Relaxed structures from a DFT study of Re on Al's site in Al2O3 (R-3c)

They can include metastable forms and reference structures, such as a clean host or a free molecule. Learned potentials proposed many of the starting structures, and made any amorphous part.

A periodic cell (Al75O114Re, net moment 2 μB), relaxed in DD-r2SCAN (32.2% exact exchange):
190
Lattice="4.7188 10.8976 -4.2966 7.0782 -9.5354 -4.2966 -11.797 -1.3622 -4.2966" pbc="T T T"
O -0.727 -1.474 -11.81
O 1.635 0.112 -11.82
O -0.914 1.365 -11.816
Al -0.001 0 -10.984
Al 0.004 -2.724 -10.502
Al -2.359 1.363 -10.503
Al 2.359 1.362 -10.515
O -1.636 -5.332 -9.662
O -3.804 -4.079 -9.66
O 0.914 -4.088 -9.664
O -1.634 -2.832 -9.667
O 3.081 -2.837 -9.672
O -3.994 -1.251 -9.671
O 0.723 -1.252 -9.672
O 5.444 -1.252 -9.673
O -1.446 0 -9.669
O 3.274 -0.001 -9.678
O -3.994 1.252 -9.666
O 0.723 1.251 -9.675
O 5.444 1.251 -9.677
O -1.638 2.835 -9.668
O 3.082 2.834 -9.677
O -3.803 4.084 -9.665
O 0.914 4.087 -9.67
O -1.638 5.339 -9.663
Al 4.721 2.725 -8.85
Al -4.726 -5.437 -8.82
Al 0 -5.446 -8.827
Al -2.359 -1.362 -8.832
Al 2.361 -1.364 -8.846
Al 7.079 -1.363 -8.833
Al -4.715 2.725 -8.828
Al 0 2.723 -8.844
Al -2.361 6.809 -8.828
Al -2.359 -4.087 -8.354
Al 2.357 -4.088 -8.357
Al -4.714 0.003 -8.352
Al -0.005 -0.001 -8.362
Al 4.724 -0.009 -8.367
Al 9.438 0.002 -8.355
Al -2.358 4.088 -8.355
Al 2.364 4.091 -8.362
Al -4.727 8.171 -8.352
Al -4.718 -8.163 -8.347
O 4.009 1.475 -7.55
O -0.915 -9.537 -7.525
O -3.08 -8.283 -7.521
O -5.447 -6.699 -7.506
O -0.723 -6.702 -7.521
O -3.274 -5.443 -7.512
O 1.445 -5.448 -7.519
O -5.446 -4.199 -7.515
O -0.723 -4.198 -7.519
O 3.988 -4.195 -7.518
O -3.076 -2.616 -7.518
O 1.63 -2.618 -7.523
O 6.355 -2.611 -7.522
O -5.602 -1.382 -7.525
O -0.913 -1.361 -7.52
O 3.807 -1.379 -7.543
O 8.522 -1.352 -7.517
O -3.08 -0.11 -7.52
O 1.637 -0.116 -7.54
O 6.354 -0.11 -7.521
O -5.426 1.48 -7.513
O -0.73 1.476 -7.531
O 8.716 1.474 -7.518
O -3.267 2.728 -7.517
O 1.443 2.722 -7.539
O 6.173 2.721 -7.524
O -5.44 3.977 -7.517
O -0.721 3.981 -7.522
O 4.012 3.986 -7.545
O 8.714 3.976 -7.517
O -7.796 5.56 -7.515
O -3.083 5.558 -7.519
O 1.637 5.555 -7.52
O -5.631 6.807 -7.511
O -0.916 6.81 -7.52
O -3.085 8.062 -7.523
Al 2.377 1.358 -6.757
Al -7.08 -6.812 -6.679
Al -2.361 -6.809 -6.686
Al 2.359 -6.81 -6.682
Al -4.708 -2.734 -6.682
Al -0.008 -2.727 -6.682
Al 4.721 -2.726 -6.687
Al 9.442 -2.706 -6.681
Al -7.053 1.395 -6.657
Al -2.359 1.36 -6.683
Al 7.084 1.357 -6.683
Al -4.718 5.448 -6.682
Al 0.001 5.455 -6.681
Al 4.717 5.451 -6.685
Al -2.358 9.534 -6.69
Al 2.359 -9.533 -6.207
Al -4.722 -5.452 -6.203
Al 0 -5.449 -6.208
Al 4.709 -5.441 -6.205
Al -7.057 -1.363 -6.191
Al -2.363 -1.365 -6.209
Al 2.354 -1.395 -6.229
Al 7.084 -1.365 -6.211
Al -9.461 2.749 -6.189
Al -4.706 2.729 -6.206
Al -0.018 2.741 -6.229
Al 4.749 2.739 -6.236
Al -2.36 6.81 -6.208
Al 2.358 6.814 -6.208
Al 7.076 6.8 -6.206
O 3.15 0.048 -5.462
O 3.098 2.713 -5.469
O 3.083 -8.063 -5.369
O 0.917 -6.812 -5.378
O 5.623 -6.807 -5.367
O -1.638 -5.558 -5.375
O 3.079 -5.56 -5.369
O -8.714 -3.984 -5.371
O -3.997 -3.979 -5.37
O 0.72 -3.98 -5.37
O 5.437 -3.976 -5.367
O -6.162 -2.729 -5.368
O -1.449 -2.73 -5.376
O 3.272 -2.737 -5.374
O -8.715 -1.474 -5.381
O -3.994 -1.476 -5.368
O 0.72 -1.478 -5.373
O 5.454 -1.487 -5.376
O -1.648 0.106 -5.372
O 0.856 1.336 -5.428
O -8.523 1.368 -5.378
O -3.802 1.364 -5.368
O 5.634 1.365 -5.374
O -6.348 2.62 -5.368
O -1.639 2.618 -5.372
O -3.994 4.199 -5.369
O 0.718 4.199 -5.372
O 5.451 4.2 -5.375
O -1.448 5.451 -5.37
O 3.277 5.465 -5.37
O 0.72 6.703 -5.376
O 5.443 6.698 -5.368
O 3.076 8.281 -5.364
O 0.911 9.536 -5.371
O 7.785 -5.54 -5.333
O -6.34 0.114 -5.347
Al 4.717 -8.173 -4.531
Al -2.361 -4.088 -4.535
Al 2.355 -4.092 -4.531
Al -9.44 0.002 -4.548
Al -4.711 -0.001 -4.528
Al -0.036 -0.032 -4.515
Al 4.76 -0.024 -4.542
Al -2.36 4.09 -4.53
Al 2.353 4.122 -4.524
Al 4.713 8.164 -4.526
Al 2.362 -6.813 -4.061
Al -4.721 -2.726 -4.058
Al -0.003 -2.732 -4.055
Al 4.714 -2.731 -4.06
Al -7.075 1.358 -4.051
Al -2.363 1.366 -4.058
Re 2.376 1.38 -4.088
Al 4.722 5.449 -4.061
Al -0.003 5.452 -4.053
O 1.637 -5.347 -3.222
O -0.917 -4.089 -3.224
O 3.804 -4.09 -3.22
O 1.633 -2.858 -3.218
O -3.09 -2.842 -3.221
O -5.44 -1.255 -3.222
O -0.766 -1.279 -3.226
O 3.996 -1.249 -3.23
O 1.353 -0.127 -3.167
O -3.277 0.002 -3.22
O -0.731 1.249 -3.223
O -5.44 1.255 -3.216
O 4.132 1.251 -3.174
O -3.086 2.836 -3.221
O 1.552 2.988 -3.161
O -0.933 4.099 -3.215
O 3.802 4.088 -3.226
O 1.637 5.393 -3.225
Al -2.376 -1.369 -2.384
Al 2.362 -1.394 -2.373
Al -0.036 2.73 -2.363
Al -0.009 -0.02 -1.891
O -1.642 -0.112 -1.069
O 0.717 1.476 -1.077
O 0.906 -1.381 -1.045

A periodic cell (Al75O114Re, charge -1, net moment 1 μB), relaxed in DD-r2SCAN (32.2% exact exchange):
190
Lattice="4.7188 10.8976 -4.2966 7.0782 -9.5354 -4.2966 -11.797 -1.3622 -4.2966" pbc="T T T"
O -0.73 -1.475 -11.804
O 1.634 0.112 -11.819
O -0.915 1.365 -11.815
Al -0.001 -0.001 -10.981
Al 0.004 -2.724 -10.5
Al -2.357 1.363 -10.504
Al 2.359 1.362 -10.522
O -1.637 -5.332 -9.662
O -3.804 -4.076 -9.656
O 0.912 -4.089 -9.663
O -1.633 -2.832 -9.664
O 3.078 -2.837 -9.673
O -3.987 -1.251 -9.673
O 0.723 -1.252 -9.67
O 5.443 -1.252 -9.674
O -1.445 -0.001 -9.672
O 3.275 0 -9.683
O -3.988 1.254 -9.667
O 0.723 1.252 -9.681
O 5.444 1.252 -9.677
O -1.638 2.841 -9.675
O 3.082 2.836 -9.684
O -3.802 4.088 -9.667
O 0.913 4.089 -9.675
O -1.639 5.343 -9.664
Al -0.001 -5.451 -8.83
Al -4.725 -5.436 -8.819
Al -2.356 -1.359 -8.827
Al 2.362 -1.357 -8.841
Al 7.075 -1.364 -8.829
Al -4.713 2.726 -8.829
Al 0.002 2.723 -8.846
Al 4.717 2.725 -8.849
Al -2.363 6.813 -8.83
Al -4.717 -8.164 -8.351
Al -2.357 -4.086 -8.354
Al 2.356 -4.086 -8.358
Al -4.72 -0.003 -8.352
Al 0.004 0.007 -8.354
Al 4.717 -0.003 -8.36
Al 9.438 0.002 -8.354
Al -2.359 4.09 -8.358
Al 2.367 4.086 -8.359
Al -4.731 8.17 -8.356
O 3.812 -1.389 -7.556
O -0.754 1.484 -7.561
O 4.007 1.48 -7.553
O 1.436 2.727 -7.551
O 4.028 4.003 -7.573
O -0.915 -9.538 -7.527
O -3.08 -8.282 -7.523
O -5.448 -6.699 -7.506
O -0.721 -6.701 -7.523
O -3.272 -5.441 -7.511
O 1.446 -5.449 -7.521
O -5.442 -4.202 -7.514
O -0.72 -4.197 -7.52
O 3.987 -4.196 -7.52
O -3.07 -2.617 -7.515
O 1.629 -2.619 -7.524
O 6.356 -2.614 -7.52
O -5.583 -1.393 -7.525
O -0.911 -1.357 -7.519
O 8.52 -1.35 -7.515
O -3.081 -0.112 -7.52
O 1.646 -0.112 -7.541
O 6.353 -0.111 -7.522
O -5.422 1.483 -7.516
O 8.715 1.474 -7.519
O -3.27 2.731 -7.52
O 6.18 2.721 -7.528
O -5.442 3.979 -7.519
O -0.726 3.988 -7.526
O 8.714 3.977 -7.519
O -7.795 5.56 -7.512
O -3.084 5.558 -7.519
O 1.638 5.555 -7.52
O -5.631 6.806 -7.505
O -0.917 6.81 -7.519
O -3.086 8.061 -7.521
Al -7.081 -6.81 -6.681
Al -2.36 -6.809 -6.687
Al 2.359 -6.811 -6.685
Al -4.705 -2.733 -6.681
Al -0.005 -2.724 -6.676
Al 4.721 -2.724 -6.686
Al 9.44 -2.707 -6.681
Al -7.067 1.373 -6.681
Al -2.361 1.359 -6.684
Al 2.374 1.38 -6.685
Al 7.084 1.356 -6.68
Al -4.72 5.446 -6.682
Al 0.002 5.454 -6.678
Al 4.717 5.453 -6.687
Al -2.361 9.535 -6.689
Al 2.357 -9.533 -6.208
Al -4.722 -5.451 -6.204
Al 0 -5.449 -6.209
Al 4.713 -5.443 -6.208
Al -7.06 -1.356 -6.2
Al -2.358 -1.361 -6.201
Al 2.356 -1.39 -6.231
Al 7.079 -1.363 -6.205
Al -9.464 2.745 -6.197
Al -4.714 2.725 -6.209
Al -0.028 2.742 -6.24
Al 4.76 2.742 -6.242
Al -2.362 6.811 -6.207
Al 2.359 6.808 -6.202
Al 7.075 6.806 -6.208
O 3.171 0.018 -5.48
O 0.775 1.324 -5.502
O 3.135 2.77 -5.531
O 3.085 -8.064 -5.37
O 0.921 -6.813 -5.384
O 5.621 -6.806 -5.366
O -1.639 -5.556 -5.379
O 3.081 -5.56 -5.371
O -8.715 -3.985 -5.369
O -3.996 -3.98 -5.369
O 0.72 -3.983 -5.37
O 5.439 -3.976 -5.368
O -6.16 -2.727 -5.366
O -1.449 -2.732 -5.377
O 3.272 -2.743 -5.379
O -8.715 -1.482 -5.372
O -3.99 -1.478 -5.362
O 0.721 -1.483 -5.373
O 5.453 -1.484 -5.371
O -1.652 0.106 -5.366
O -8.521 1.368 -5.376
O -3.807 1.363 -5.37
O 5.646 1.365 -5.378
O -6.351 2.618 -5.371
O -1.653 2.624 -5.38
O -3.998 4.198 -5.371
O 0.712 4.2 -5.376
O 5.464 4.208 -5.383
O -1.451 5.452 -5.37
O 3.277 5.464 -5.368
O 0.717 6.704 -5.376
O 5.442 6.699 -5.368
O 3.071 8.278 -5.358
O 0.907 9.536 -5.37
O 7.783 -5.536 -5.325
O -6.334 0.112 -5.339
Al -9.441 -0.001 -4.565
Al 4.719 -8.173 -4.532
Al -2.359 -4.088 -4.532
Al 2.355 -4.09 -4.531
Al -4.711 -0.001 -4.527
Al 0.006 0 -4.511
Al 4.731 -0.004 -4.525
Al -2.362 4.09 -4.531
Al 2.357 4.071 -4.533
Al 4.71 8.16 -4.521
Al 2.363 -6.811 -4.064
Al -4.722 -2.727 -4.058
Al -0.004 -2.717 -4.051
Al 4.716 -2.725 -4.062
Al -7.076 1.356 -4.063
Al -2.358 1.36 -4.063
Re 2.342 1.388 -4.146
Al 0.007 5.445 -4.051
Al 4.715 5.443 -4.065
O 1.641 -5.345 -3.225
O -0.917 -4.086 -3.224
O 3.807 -4.09 -3.223
O 1.636 -2.86 -3.217
O -3.095 -2.846 -3.218
O -5.44 -1.257 -3.218
O -0.787 -1.286 -3.224
O 4.004 -1.265 -3.221
O -3.283 0.002 -3.217
O 4.167 1.229 -3.169
O -5.441 1.255 -3.216
O -0.739 1.251 -3.218
O -3.087 2.834 -3.224
O -0.936 4.098 -3.215
O 3.806 4.088 -3.227
O 1.639 5.4 -3.224
O 1.324 -0.163 -3.146
O 1.547 3.006 -3.147
Al -2.38 -1.371 -2.384
Al 2.364 -1.376 -2.383
Al -0.027 2.723 -2.369
Al -0.006 -0.032 -1.896
O -1.644 -0.115 -1.066
O 0.708 1.474 -1.071
O 0.899 -1.389 -1.025

A periodic cell (Al75O114Re, charge +1, net moment 3 μB), relaxed in r2SCAN:
190
Lattice="4.7594 10.9914 -4.332 7.1392 -9.6175 -4.332 -11.8986 -1.3739 -4.332" pbc="T T T"
O -0.731 -1.487 -11.912
O 1.649 0.113 -11.917
O -0.921 1.374 -11.914
Al -0.002 -0.002 -11.076
Al 0.002 -2.748 -10.586
Al -2.382 1.374 -10.587
Al 2.379 1.374 -10.595
O 0.728 -1.262 -9.75
O 5.487 1.261 -9.75
O 0.922 4.122 -9.75
O -1.647 -5.378 -9.743
O -3.835 -4.122 -9.747
O 0.923 -4.121 -9.743
O -1.65 -2.858 -9.748
O 3.109 -2.86 -9.748
O -4.033 -1.263 -9.75
O 5.488 -1.264 -9.748
O -1.46 0 -9.748
O 3.3 0.001 -9.749
O -4.032 1.261 -9.745
O 0.729 1.262 -9.749
O -1.653 2.858 -9.748
O 3.107 2.858 -9.749
O -3.836 4.118 -9.744
O -1.651 5.382 -9.743
Al -4.763 -5.49 -8.9
Al 0.003 -5.49 -8.899
Al -2.382 -1.376 -8.91
Al 2.38 -1.378 -8.924
Al 7.141 -1.374 -8.91
Al -4.755 2.748 -8.902
Al -0.004 2.749 -8.924
Al 4.762 2.75 -8.924
Al -2.377 6.864 -8.899
Al -4.761 -8.239 -8.408
Al -2.381 -4.122 -8.421
Al 2.377 -4.124 -8.422
Al -4.749 0.008 -8.42
Al -0.013 -0.003 -8.433
Al 4.767 -0.01 -8.433
Al 9.519 0 -8.421
Al -2.381 4.124 -8.422
Al 2.383 4.134 -8.433
Al -4.764 8.241 -8.408
O -0.924 -9.619 -7.585
O -3.107 -8.355 -7.585
O -5.492 -6.758 -7.575
O -0.73 -6.76 -7.582
O -3.303 -5.494 -7.581
O 1.457 -5.495 -7.578
O -5.492 -4.235 -7.579
O -0.731 -4.235 -7.58
O 4.025 -4.23 -7.579
O -3.107 -2.638 -7.582
O 1.644 -2.638 -7.582
O 6.409 -2.635 -7.584
O -5.66 -1.384 -7.582
O -0.923 -1.373 -7.582
O 3.835 -1.378 -7.585
O 8.597 -1.371 -7.582
O -3.108 -0.112 -7.584
O 1.647 -0.118 -7.593
O 6.409 -0.113 -7.582
O -5.479 1.492 -7.576
O -0.732 1.489 -7.585
O 4.037 1.485 -7.593
O 8.791 1.485 -7.58
O 6.221 2.743 -7.582
O -3.297 2.75 -7.579
O 1.453 2.754 -7.593
O -5.485 4.011 -7.577
O -0.727 4.016 -7.582
O 4.034 4.01 -7.585
O 8.789 4.009 -7.579
O -7.866 5.606 -7.579
O -3.108 5.607 -7.579
O 1.651 5.607 -7.582
O -5.681 6.867 -7.575
O -0.923 6.872 -7.58
O -3.11 8.133 -7.582
Al 2.379 1.374 -6.859
Al -7.14 -6.872 -6.737
Al -2.381 -6.867 -6.744
Al 2.377 -6.869 -6.737
Al -4.75 -2.76 -6.737
Al -0.012 -2.752 -6.742
Al 4.763 -2.751 -6.743
Al 9.523 -2.734 -6.737
Al -7.108 1.415 -6.706
Al -2.385 1.372 -6.743
Al 7.147 1.366 -6.742
Al -4.758 5.497 -6.737
Al 0.002 5.507 -6.742
Al 4.759 5.5 -6.743
Al -2.378 9.617 -6.744
Al 2.378 -9.615 -6.254
Al -4.762 -5.498 -6.254
Al 0 -5.495 -6.255
Al 4.744 -5.487 -6.252
Al -2.391 -1.381 -6.265
Al 2.37 -1.413 -6.283
Al 7.15 -1.38 -6.265
Al -4.746 2.756 -6.252
Al -0.03 2.775 -6.283
Al 4.797 2.76 -6.283
Al -2.38 6.868 -6.255
Al 2.378 6.882 -6.265
Al 7.138 6.853 -6.252
Al -7.115 -1.382 -6.228
Al -9.525 2.773 -6.228
O 3.164 0.076 -5.461
O 0.863 1.343 -5.461
O 3.111 2.702 -5.461
O 3.106 -8.132 -5.411
O 0.921 -6.868 -5.416
O 5.672 -6.868 -5.412
O -1.651 -5.606 -5.416
O 3.104 -5.607 -5.412
O 7.859 -5.602 -5.401
O -8.787 -4.019 -5.412
O -4.031 -4.013 -5.416
O 0.728 -4.009 -5.413
O 5.484 -4.012 -5.412
O -6.215 -2.755 -5.411
O 3.3 -2.751 -5.413
O -1.459 -2.746 -5.418
O -8.788 -1.485 -5.427
O -4.033 -1.488 -5.415
O 0.73 -1.482 -5.414
O 5.504 -1.503 -5.421
O -6.402 0.116 -5.401
O -1.675 0.106 -5.421
O -8.599 1.376 -5.427
O -3.838 1.378 -5.412
O 5.677 1.373 -5.414
O -6.405 2.643 -5.412
O -1.654 2.638 -5.413
O -4.029 4.237 -5.412
O 0.731 4.23 -5.413
O 5.491 4.234 -5.413
O -1.457 5.495 -5.413
O 3.308 5.518 -5.421
O 0.73 6.757 -5.418
O 5.491 6.756 -5.412
O 3.107 8.358 -5.415
O 0.919 9.618 -5.416
Al 4.752 -8.243 -4.567
Al -2.382 -4.12 -4.578
Al 2.377 -4.126 -4.57
Al -9.52 0 -4.577
Al -4.754 0 -4.568
Al -0.074 -0.047 -4.572
Al 4.836 -0.04 -4.572
Al -2.383 4.126 -4.57
Al 2.375 4.209 -4.572
Al 4.755 8.238 -4.568
Al 2.381 -6.871 -4.09
Al 0.001 -2.762 -4.087
Al 4.757 -2.762 -4.089
Al -4.76 -2.748 -4.089
Al -7.136 1.372 -4.076
Al -2.392 1.383 -4.089
Re 2.379 1.374 -4.123
Al -0.014 5.501 -4.088
Al 4.772 5.501 -4.089
O -0.924 -4.123 -3.252
O -3.112 -2.861 -3.25
O -0.749 -1.277 -3.25
O 4.034 -1.254 -3.255
O -0.725 1.254 -3.255
O 3.827 4.122 -3.255
O 1.648 5.408 -3.25
O 1.65 -5.39 -3.247
O 3.835 -4.125 -3.245
O 1.651 -2.872 -3.244
O -5.487 -1.263 -3.249
O 1.413 -0.092 -3.215
O -3.303 0.003 -3.247
O -5.487 1.265 -3.243
O 4.132 1.27 -3.215
O -3.111 2.862 -3.245
O 1.592 2.943 -3.215
O -0.933 4.127 -3.244
Al -2.395 -1.377 -2.405
Al 2.399 -1.422 -2.374
Al -0.052 2.755 -2.374
Al -0.02 -0.018 -1.896
O 0.921 -1.384 -1.069
O -1.659 -0.11 -1.079
O 0.727 1.483 -1.095

A periodic cell (Al75O114Re, net moment 2 μB), relaxed in r2SCAN:
190
Lattice="4.7594 10.9914 -4.332 7.1392 -9.6175 -4.332 -11.8986 -1.3739 -4.332" pbc="T T T"
O -0.733 -1.486 -11.908
O 1.649 0.113 -11.918
O -0.922 1.377 -11.913
Al -0.001 0 -11.076
Al 0.004 -2.748 -10.586
Al -2.38 1.375 -10.587
Al 2.379 1.374 -10.601
O 3.107 -2.862 -9.752
O -4.029 -1.261 -9.75
O 0.729 -1.263 -9.751
O 5.49 -1.263 -9.753
O 3.302 -0.001 -9.758
O 0.729 1.262 -9.755
O 5.491 1.261 -9.757
O 3.109 2.859 -9.757
O -1.65 -5.377 -9.741
O -3.837 -4.114 -9.739
O 0.922 -4.123 -9.744
O -1.648 -2.856 -9.746
O -1.458 0 -9.748
O -4.029 1.263 -9.745
O -1.652 2.86 -9.747
O -3.836 4.12 -9.744
O 0.922 4.122 -9.75
O -1.652 5.385 -9.742
Al -4.766 -5.484 -8.895
Al 0 -5.493 -8.902
Al -2.38 -1.374 -8.906
Al 2.382 -1.375 -8.921
Al 7.14 -1.375 -8.908
Al -4.756 2.748 -8.902
Al 0 2.747 -8.919
Al 4.761 2.748 -8.925
Al -2.381 6.867 -8.903
Al -4.759 -8.233 -8.414
Al -2.38 -4.122 -8.421
Al 2.377 -4.123 -8.424
Al -4.755 0.002 -8.418
Al -0.005 -0.001 -8.429
Al 4.765 -0.009 -8.434
Al 9.52 0.002 -8.421
Al -2.378 4.124 -8.422
Al 2.385 4.126 -8.428
Al -4.767 8.241 -8.419
O -0.923 -9.62 -7.587
O -3.107 -8.354 -7.583
O -5.494 -6.757 -7.568
O -0.729 -6.759 -7.583
O -3.302 -5.489 -7.573
O 1.457 -5.495 -7.581
O -5.493 -4.235 -7.577
O -0.729 -4.234 -7.581
O 4.023 -4.231 -7.58
O -3.103 -2.638 -7.58
O 1.643 -2.641 -7.584
O 6.41 -2.634 -7.583
O -5.652 -1.392 -7.586
O -0.922 -1.373 -7.582
O 3.839 -1.391 -7.605
O 8.595 -1.363 -7.579
O -3.107 -0.111 -7.582
O 1.651 -0.117 -7.601
O 6.409 -0.112 -7.583
O -5.474 1.493 -7.575
O -0.736 1.489 -7.593
O 4.044 1.488 -7.612
O 8.791 1.486 -7.58
O 1.455 2.746 -7.6
O 6.226 2.744 -7.586
O -3.295 2.751 -7.579
O -5.487 4.011 -7.579
O -0.727 4.015 -7.583
O 4.047 4.02 -7.607
O 8.789 4.01 -7.579
O -7.863 5.609 -7.577
O -3.109 5.606 -7.58
O 1.651 5.603 -7.581
O -5.679 6.866 -7.573
O -0.924 6.869 -7.581
O -3.111 8.131 -7.585
Al 2.398 1.37 -6.813
Al -7.141 -6.87 -6.736
Al -2.381 -6.868 -6.743
Al 2.379 -6.869 -6.739
Al -4.75 -2.757 -6.739
Al -0.009 -2.751 -6.738
Al 4.762 -2.75 -6.744
Al 9.523 -2.729 -6.738
Al -7.115 1.408 -6.714
Al -2.379 1.372 -6.74
Al 7.146 1.368 -6.74
Al -4.759 5.495 -6.739
Al 0.001 5.502 -6.737
Al 4.758 5.498 -6.742
Al -2.379 9.616 -6.747
Al 2.38 -9.615 -6.256
Al -4.762 -5.498 -6.252
Al 0 -5.496 -6.256
Al 4.75 -5.488 -6.254
Al -2.383 -1.377 -6.257
Al 2.373 -1.409 -6.278
Al 7.145 -1.376 -6.26
Al -4.747 2.753 -6.255
Al -0.018 2.766 -6.279
Al 4.793 2.761 -6.286
Al -2.38 6.868 -6.257
Al 2.379 6.872 -6.256
Al 7.137 6.858 -6.255
Al -7.118 -1.375 -6.239
Al -9.542 2.773 -6.237
O 3.175 0.047 -5.508
O 0.863 1.349 -5.473
O 3.128 2.737 -5.517
O 3.11 -8.133 -5.413
O 0.925 -6.871 -5.422
O 5.672 -6.866 -5.411
O -1.652 -5.607 -5.418
O 3.106 -5.609 -5.413
O 7.852 -5.588 -5.377
O -8.789 -4.018 -5.416
O -4.032 -4.013 -5.414
O 0.727 -4.014 -5.414
O 5.484 -4.01 -5.411
O -6.215 -2.752 -5.412
O -1.461 -2.753 -5.42
O 3.3 -2.761 -5.418
O -8.79 -1.487 -5.425
O -4.028 -1.489 -5.412
O 0.726 -1.491 -5.417
O 5.5 -1.499 -5.42
O -6.395 0.115 -5.392
O -1.662 0.107 -5.415
O -8.597 1.381 -5.422
O -3.835 1.376 -5.412
O 5.682 1.376 -5.418
O -6.403 2.643 -5.412
O -1.654 2.641 -5.417
O -4.029 4.235 -5.413
O 0.725 4.234 -5.416
O 5.498 4.236 -5.419
O -1.46 5.498 -5.414
O 3.305 5.51 -5.414
O 0.726 6.761 -5.42
O 5.49 6.755 -5.412
O 3.103 8.353 -5.408
O 0.919 9.618 -5.415
Al 4.758 -8.243 -4.57
Al -2.382 -4.123 -4.574
Al 2.376 -4.128 -4.57
Al -9.521 0.002 -4.588
Al -4.752 -0.001 -4.567
Al -0.034 -0.03 -4.553
Al 4.797 -0.022 -4.581
Al -2.38 4.125 -4.57
Al 2.374 4.152 -4.563
Al 4.754 8.235 -4.565
Al 2.383 -6.871 -4.092
Al -0.003 -2.756 -4.086
Al 4.754 -2.755 -4.092
Al -4.761 -2.75 -4.089
Al -7.136 1.37 -4.082
Al -2.384 1.378 -4.089
Re 2.396 1.393 -4.123
Al -0.002 5.498 -4.084
Al 4.762 5.496 -4.092
O -0.925 -4.125 -3.25
O -0.771 -1.29 -3.253
O 4.032 -1.26 -3.257
O 3.835 4.124 -3.252
O 1.651 5.438 -3.251
O 1.652 -5.393 -3.248
O 3.837 -4.126 -3.247
O -3.116 -2.866 -3.247
O 1.648 -2.882 -3.245
O -5.486 -1.266 -3.248
O 1.366 -0.127 -3.194
O -3.306 0.002 -3.246
O -5.487 1.265 -3.243
O -0.738 1.259 -3.249
O 4.165 1.261 -3.199
O -3.113 2.86 -3.248
O 1.567 3.012 -3.187
O -0.941 4.133 -3.241
Al -2.396 -1.381 -2.406
Al 2.384 -1.405 -2.397
Al -0.036 2.752 -2.386
Al -0.008 -0.019 -1.904
O 0.915 -1.393 -1.054
O -1.656 -0.113 -1.077
O 0.723 1.488 -1.086
